At the r2SCAN level, monoclinic IrPd$_{3}$Ni$_{4}$Si$_{8}$ (space group Cm, no. 8) shows an a-axis lattice constant of 11.79 Å, a unit-cell edge length b of 6.787 Å and a lattice parameter c of 5.329 Å.
At the r2SCAN level, B substituting for Al in B2 CoAl (space group Pm-3m) (12.5% B) shows an a-axis lattice constant of 2.783 Å, an average of the 8 shortest interatomic distances from the doping site of 2.318 Å and a ΔV/V (per-atom volumes) of -4.263 %.
At the r2SCAN level, a $\mathrm{Sb_{Se}}$ center (next to 4 Hg) in orthorhombic MgHg$_{3}$Se$_{2}$Te$_{2}$ (space group Pmm2, no. 25) (site fraction 1/8) shows an a-axis lattice constant of 4.504 Å, a unit-cell edge length b of 4.475 Å, a lattice parameter c of 12.71 Å, an average of the 4 shortest interatomic distances from the doping site of 2.721 Å and a ΔV/V (per-atom volumes) of 0.865 %.
At the r2SCAN level, a $\mathrm{Nb_{Se}}$ center in monoclinic cupric selenate (space group C2/c, no. 15) (site fraction 1/6) shows an a-axis lattice constant of 7.886 Å, a unit-cell edge length b of 5.848 Å, a lattice parameter c of 7.686 Å, an average of the 4 shortest interatomic distances from the doping site of 1.849 Å and a ΔV/V (per-atom volumes) of 2.775 %.
At the r2SCAN level, a $\mathrm{Si_{P}}$ center (next to 1 Al and 3 Ga) in monoclinic Ga$_{7}$AlN$_{6}$P$_{2}$ (space group Cm, no. 8) (site fraction 1/4) shows an a-axis lattice constant of 12.59 Å, a unit-cell edge length b of 3.278 Å, a lattice parameter c of 11.67 Å, an average of the 4 shortest interatomic distances from the doping site of 2.304 Å and a ΔV/V (per-atom volumes) of 0.392 %.
At the r2SCAN level, V substituting for Ta in TaWMo3 (space group I4mm) (20% V) shows an a-axis lattice constant of 3.165 Å, a lattice parameter c of 15.89 Å, an average of the 8 shortest interatomic distances from the doping site of 2.748 Å and a ΔV/V (per-atom volumes) of -1.084 %.
According to PBEsol, a $\mathrm{Gd_{Y}}$ center in cubic yttrium hexaboride (space group Pm$\bar{3}$m, no. 221) (site fraction 1/8) has an a-axis lattice constant of 4.077 Å, an average of the 24 shortest interatomic distances from the doping site of 2.996 Å and a ΔV/V (per-atom volumes) of 0.107 %.
According to r2SCAN, Mg substituting for Ti (12-fold site) in Ti5Se4 (space group I4/m) (1 in 15) has an a-axis lattice constant of 9.681 Å, a lattice parameter c of 3.523 Å, an average of the 12 shortest interatomic distances from the doping site of 2.838 Å and a ΔV/V (per-atom volumes) of 0.788 %.
According to r2SCAN, Y4SiSe3 (space group I4/mmm) has an a-axis lattice constant of 5.778 Å, a lattice parameter c of 11.64 Å, a density of 5.305 g cm⁻³, an average distance from each atom to its closest neighbor of 2.853 Å and a minimum atomic pair distance r$_{min}$ of 2.791 Å.
At the r2SCAN+D3(BJ) level, trigonal HfSnSe$_{4}$ (space group P$\bar{3}$m1, no. 164) shows an a-axis lattice constant of 3.783 Å and a lattice parameter c of 24.90 Å.
According to r2SCAN, tetragonal CaYSe$_{2}$F (space group P4/nmm, no. 129) has an a-axis lattice constant of 4.003 Å and a lattice parameter c of 14.21 Å.
According to r2SCAN, Ta substituting for Ca in cubic antiperovskite Ca3GeO (space group Pm-3m) (1 in 24) has an a-axis lattice constant of 4.682 Å, an average of the 2 shortest interatomic distances from the doping site of 2.306 Å and a ΔV/V (per-atom volumes) of -1.452 %.
At the r2SCAN level, a $\mathrm{C_{O}}$ center (5-fold site) in güggenite (MgCu$_{2}$O$_{3}$) (16.7% C doping) shows an a-axis lattice constant of 4.040 Å, a unit-cell edge length b of 9.375 Å, a lattice parameter c of 3.139 Å, an average of the 5 shortest interatomic distances from the doping site of 2.091 Å and a ΔV/V (per-atom volumes) of -0.599 %.
According to PBEsol, Ga substituting for Ge (site 3 of 3) in Ca5Ge3O (space group Fmmm) (1 in 12) has an a-axis lattice constant of 10.83 Å, a unit-cell edge length b of 10.90 Å, a lattice parameter c of 14.56 Å, an avg. dopant–NN distance of 2.418 Å and a ΔV/V (per-atom volumes) of 0.377 %.
At the r2SCAN level, TaW2 (space group C2/m) shows an a-axis lattice constant of 10.18 Å, a unit-cell edge length b of 3.201 Å, a lattice parameter c of 6.438 Å, a density of 18.36 g cm⁻³, an average distance from each atom to its closest neighbor of 2.752 Å and an angle between the a and c axes of the conventional cell of 108.8 degrees.
At the r2SCAN level, a $\mathrm{Ge_{Al}}$ center in trigonal AlTaC$_{2}$ (space group P3m1, no. 156) (site fraction 1/9) shows an a-axis lattice constant of 3.572 Å, a lattice parameter c of 4.465 Å, an average of the 5 shortest interatomic distances from the doping site of 2.123 Å and a ΔV/V (per-atom volumes) of -0.332 %.
At the r2SCAN level, Cu3Si (space group C2/m) shows an a-axis lattice constant of 5.096 Å, a unit-cell edge length b of 5.097 Å and a lattice parameter c of 7.592 Å.
According to r2SCAN, LiLaSn2 (space group Cmcm) has an a-axis lattice constant of 4.626 Å, a unit-cell edge length b of 19.26 Å, a lattice parameter c of 4.546 Å, a density of 6.287 g cm⁻³, an average distance from each atom to its closest neighbor of 2.816 Å and a minimum atomic pair distance r$_{min}$ of 2.556 Å.
According to r2SCAN, orthorhombic ordered Cd$_{0.4}$Zn$_{0.6}$O (space group Imm2, no. 44) has an a-axis lattice constant of 3.325 Å, a unit-cell edge length b of 16.77 Å and a lattice parameter c of 4.804 Å.
At the r2SCAN+D3(BJ) level, a $\mathrm{P_{S}}$ center (site 2 of 2) in trigonal Hf$_{2}$TaS$_{4}$Se$_{2}$ (space group P$\bar{3}$m1, no. 164) (site fraction 1/16) shows an a-axis lattice constant of 3.581 Å, a lattice parameter c of 17.80 Å, an average of the 3 shortest interatomic distances from the doping site of 2.548 Å and a ΔV/V (per-atom volumes) of -1.170 %.
According to r2SCAN, a $\mathrm{C_{B}}$ center (next to 4 As) in rhombohedral B$_{4}$PAs$_{2}$Sb (space group R3m, no. 160) (site fraction 1/16) has an a-axis lattice constant of 3.424 Å, a lattice parameter c of 33.49 Å, an average of the 4 shortest interatomic distances from the doping site of 2.092 Å and a ΔV/V (per-atom volumes) of -0.581 %.
At the r2SCAN level, a $\mathrm{Au_{Pt}}$ center (next to 3 Pt and 9 Rh) in monoclinic Rh$_{7}$Pt$_{5}$ (space group C2/m, no. 12) (10% Au doping) shows an a-axis lattice constant of 11.62 Å, a unit-cell edge length b of 3.853 Å, a lattice parameter c of 8.664 Å, an average of the 12 shortest interatomic distances from the doping site of 2.760 Å and a ΔV/V (per-atom volumes) of 0.618 %.
At the r2SCAN level, a $\mathrm{Au_{Cu}}$ center in trigonal Ni$_{3}$CuAl$_{6}$ (space group P3m1, no. 156) (site fraction 1/4) shows an a-axis lattice constant of 4.046 Å, a lattice parameter c of 9.819 Å, an average of the 11 shortest interatomic distances from the doping site of 2.648 Å and a ΔV/V (per-atom volumes) of 1.280 %.
At the PBEsol level, Mn2FeGe (space group P4/mmm) shows an a-axis lattice constant of 3.626 Å and a lattice parameter c of 3.538 Å.